First-principles data

compound & case & theory & remark & result \\
\hline
a-InGaZnO4 at a low density of 4.75 g/cm³ & O atom (neighbours Ga at 1.83 Å (which has 4 O), Zn at 1.86 Å (3 O), Ga at 1.92 Å (3 O); 2.27 Å from the defect) at an O vacancy (charge 0; the missing O was bonded to 1 In, 1 Ga and 1 Zn; nearest metals Ga at 1.5 Å, In at 1.9 Å, Zn at 2.2 Å, Ga at 3.3 Å and Ga at 3.4 Å) & HSE06 ΔSCF on r²SCAN geometries & not checked against measurements; a learned potential made the glass & O 1s core-level shift (CLS) from the mean O binding energy in the pristine film 0.17 eV \\
a-Ga-Zn-O (cation ratio Ga:Zn = 1:2) & O atom (of a hydroxyl; neighbours Zn at 2.02 Å (which has 4 O), Zn at 2.05 Å (5 O); H at 0.971 Å; 0.97 Å from the defect) at an O vacancy holding two H (charge +2; as one H on metal and a hydroxyl; the missing O was bonded to 1 Ga and 3 Zn; nearest metals Ga at 1.9 Å, Zn at 1.9 Å, Zn at 2.1 Å, Zn at 2.8 Å and Zn at 3.3 Å) & LAK ΔSCF on r²SCAN geometries & a learned potential made the glass; without the cell's charged background, about 0.2 eV higher per unit of positive charge & O 1s core-level shift (CLS) from the mean O binding energy in the pristine film 0.94 eV \\
amorphous HfO2/amorphous SiO2 heterostructure & O atom (bonded to 1 Si at 1.63 Å and 2 Hf at 2.08 to 2.22 Å; 4.7 Å from the defect's centre; 1.0 Å into the amorphous HfO2 from the interface) at an O vacancy (charge -2; 3.1 Å into the amorphous SiO2 from the interface) in a stack & r²SCAN ΔSCF on HSE06 geometries & atoms' shifts narrowly missed their lab check; one small model of the interface & O 1s XPS peak shift toward higher binding energy from the average position inside the amorphous HfO2 before the defect is introduced 0.27 eV \\
a-In-Zn-O (cation ratio In:Zn = 1:3) & O atom (neighbours Zn at 1.90 Å (which has 4 O), Zn at 1.95 Å (3 O), Zn at 2.03 Å (5 O), Zn at 2.06 Å (5 O); 3.19 Å from the defect) at an O vacancy holding one H (charge -1; as H on metal; the missing O was bonded to 1 In and 3 Zn; nearest metals Zn at 1.9 Å, Zn at 2.0 Å, Zn at 2.1 Å, In at 2.1 Å and Zn at 3.0 Å) & r²SCAN ΔSCF & not checked against measurements; a learned potential made the glass; it may ionize in a larger cell; metals trap two of the electrons, and in HSE06 such forms are almost never as stable as charge +1; without the cell's charged background, about 0.2 eV higher per unit of positive charge & O 1s core-level shift (CLS) from the mean O binding energy in the pristine film -0.90 eV \\
α-cristobalite SiO2(101) with 2.4 OSiMe3 and 2.4 OH per nm² & O atom (in a molecule with no bond to the surface; bonded to H and C; accepting an H bond from O, donating an H bond to O) of intact adsorbed iPrOH, coverage 0.61 per nm² & PBEsol ΔSCF on r²SCAN+rVV10 geometries & not checked against measurements; one of several forms of this termination & core-level O 1s binding-energy shift (relative to O bonded to H and C in gaseous iPrOH) -1.08 eV \\
Al2O3 on Al0.25Ga0.75N(0001) & O atom (bonded to 3 Al at 1.77 to 1.81 Å; 5.4 Å into the amorphous Al2O3 from the interface at the Ga face (0001) of Al0.25Ga0.75N) in a stack & HSE06 ΔSCF & atoms' shifts narrowly missed their lab check; one small model of the interface; the glass has partly ordered & EB − ⟨EB⟩ for O 1s (average taken inside the amorphous Al2O3) 0.45 eV \\
amorphous In2O3 & O atom (neighbours In at 2.18 Å (which has 5 O), In at 2.19 Å (5 O), In at 2.21 Å (5 O), In at 2.24 Å (6 O); 2.32 Å from the defect) at interstitial H (charge -1; as H on metal; nearest metals In at 1.7 Å, In at 2.0 Å, In at 3.0 Å, In at 3.1 Å and In at 3.1 Å) & LAK ΔSCF on r²SCAN geometries & not checked against measurements; a learned potential made the glass; usually not the lowest form at this charge; includes a lasting rearrangement of the glass; without the cell's charged background, about 0.2 eV higher per unit of positive charge & O 1s core-level shift (CLS) from the mean O binding energy in the pristine film -0.22 eV \\
amorphous InGaZnO_x (In/Ga/Zn molar ratio 4/2/3) & O atom (neighbours Zn at 2.06 Å (which has 4 O), In at 2.14 Å (6 O), In at 2.15 Å (6 O), In at 2.20 Å (5 O)), pristine, quenched model 1 & LAK ΔSCF on r²SCAN geometries & not checked against measurements; a learned potential made the glass & O 1s core-level shift (CLS) from the mean O binding energy in the pristine film 0.08 eV \\
amorphous In-Ga-Zn oxide (In:Ga:Zn = 1:3:6) & O atom (neighbours Zn at 1.90 Å (which has 3 O), Zn at 1.96 Å (4 O), Zn at 1.97 Å (4 O), Zn at 2.00 Å (4 O); 2.68 Å from the defect) at an O vacancy (charge +2; the missing O was bonded to 1 In and 2 Zn; nearest metals In at 2.1 Å, Zn at 2.3 Å, Zn at 3.0 Å, Ga at 3.3 Å and Zn at 3.4 Å) & LAK ΔSCF on r²SCAN geometries & not checked against measurements; a learned potential made the glass; without the cell's charged background, about 0.2 eV higher per unit of positive charge & O 1s core-level shift (CLS) from the mean O binding energy in the pristine film 0.46 eV \\
amorphous InGaZnO_x (In/Ga/Zn molar ratio 1/1/2) & O atom (neighbours Ga at 1.87 Å (which has 4 O), Zn at 2.01 Å (4 O), Ga at 2.15 Å (5 O), In at 2.22 Å (5 O)), pristine, quenched model 3 & r²SCAN ΔSCF & not checked against measurements; a learned potential made the glass & O 1s core-level shift (CLS) from the mean O binding energy in the pristine film 0.39 eV \\
amorphous InGaZnO_x (In/Ga/Zn molar ratio 10/1/1) & O atom (neighbours In at 2.08 Å (which has 5 O), In at 2.19 Å (5 O), In at 2.21 Å (5 O), In at 2.27 Å (5 O)), pristine, quenched model 1 & HSE06 ΔSCF on r²SCAN geometries & not checked against measurements; a learned potential made the glass & O 1s core-level shift (CLS) from the mean O binding energy in the pristine film 0.19 eV \\
a-In-Zn-O (cation ratio In:Zn = 5:1) & O atom (of those within 4 Å) whose 1s level changes most at an O vacancy (charge 0) & r²SCAN ΔSCF & not checked against measurements; a learned potential made the glass; most sites may ionize in a larger cell; some sites aren't minima in HSE06; some sites include a lasting rearrangement of the glass & mean shift in O 1s core-electron binding energy (ΔCEBE) across 6 sites, measured from the oxygen average in the defect-free film -0.11 eV; O 1s core-level binding energy shift relative to the O average in the defect-free film (minimum over 6 sites) -0.92 eV; O 1s BE shift vs. the defect-free film's O mean (highest of 6 sites) 0.51 eV; intersite spread in the chemical shift of the O 1s photoelectron binding energy (1σ, 6 sites) 0.49 eV \\